ωB97X-D3(BJ) run on gaseous SnH(OH)2⁻, singlet, anion of: hydridodihydroxotin finished: ZPVE = 0.839 eV, lowest vibrational frequency in the harmonic approximation = 110 cm^-1, highest harmonic frequency = 3895 cm^-1
optB88-vdW//rev-vdW-DF2 run on Ir(CH₂CHCH₂)(CO) adsorbed on the Al/Ir-terminated IrAl(110) surface (remark: the same calculation in rev-vdW-DF2 missed its lab check) finished: energy of formation from Ir(s), CH₄(g), H₂O(g) and H₂(g) = 3.49 eV